First-principles data

## PbBiSbO6 (space group P-31c)
HSE06 results
calculated least direct gap: 2.87 eV
calculated band gap with spin-orbit coupling: 2.24 eV
calculated least direct gap with spin-orbit coupling: 2.70 eV

## sodium zinc arsenide (Na₄ZnAs₂) (space group R3̄m, no. 166)
HSE06 results
calculated least direct gap: 1.38 eV
calculated band gap with spin-orbit coupling: 1.13 eV

## mercury cadmium sulfide (HgCdS₂) (space group P2₁/m, no. 11)
HSE06 results
calculated least direct gap: 1.43 eV
calculated band gap with spin-orbit coupling: 1.44 eV
calculated least direct gap with spin-orbit coupling: 1.44 eV

## cesium sodium cadmium oxide (CsNaCd₃O₄) (space group Cm, no. 8)
r²SCAN results
calculated least direct gap: 1.08 eV

## lithium titanium sulfide (Li₄Ti₃S₈) (space group R3̄m, no. 166)
HSE06 results
calculated least direct gap: 1.01 eV
calculated band gap with spin-orbit coupling: 0.97 eV

## GdAuSe2 (space group P-421m)
HSE06 results
calculated least direct gap: 1.10 eV
calculated band gap with spin-orbit coupling: 1.09 eV

## TcBaO₄I (space group C2/m, no. 12)
HSE06 results
calculated least direct gap: 1.30 eV
calculated band gap with spin-orbit coupling: 1.09 eV
calculated least direct gap with spin-orbit coupling: 1.22 eV

## Ba3MgPtO6 (space group R-3c)
HSE06 results
calculated least direct gap: 4.44 eV
calculated band gap with spin-orbit coupling: 4.30 eV
calculated least direct gap with spin-orbit coupling: 4.35 eV

## RaNi₃V₂O₁₀H₂ (space group R3̄m, no. 166)
HSE06 results
calculated least direct gap: 3.92 eV
calculated band gap with spin-orbit coupling: 3.89 eV

## Si₂O₅H₂ (space group C2, no. 5)
HSE06 results
calculated least direct gap: 7.69 eV
calculated band gap with spin-orbit coupling: 7.58 eV

## Ba2Ca2BiPO (space group I4mm)
HSE06 results
calculated least direct gap: 0.87 eV
calculated band gap with spin-orbit coupling: 0.36 eV
calculated least direct gap with spin-orbit coupling: 0.36 eV

## B₃AsO₆ (space group C2, no. 5)
GW (G0W0@r2SCAN) results
calculated least direct gap: 7.87 eV
quasiparticle weight at valence top: 0.81
quasiparticle weight at conduction bottom: 0.84
calculated band gap with spin-orbit coupling: 7.55 eV
calculated least direct gap with spin-orbit coupling: 7.86 eV